First-principles data

We ran r2SCAN meta-GGA on the 96 O atoms in low-density a-InGaZnO<sub>4</sub> (ρ = 5.24 g/cm³) (melt-quench model no. 6, without defects) (remark: not checked against measurements; a learned potential made the glass) and found that its initial-state ΔBE(O 1s), avg. of the 9 atoms bonded to 2 Ga + 1 Zn vs. avg. of all O is 0.09 eV, its initial-state ΔBE(O 1s), avg. of the 7 atoms bonded to 1 Ga + 2 Zn vs. avg. of all O is -0.29 eV, its initial-state ΔBE(O 1s), avg. of the 10 atoms bonded to 2 In + 1 Ga vs. avg. of all O is -0.15 eV, its initial-state O 1s core-level shift (CLS) averaged over the 6 sites bonded to 2 In, 1 Ga and 1 Zn and referenced to the mean binding energy of all O sites is 0.28 eV, its initial-state ΔBE(O 1s), avg. of the 6 atoms bonded to 2 In + 2 Zn vs. avg. of all O is 0.08 eV and its average initial-state O 1s binding energy shift of the 3 atoms coordinated by 3 In, relative to the average over all O atoms is -0.23 eV.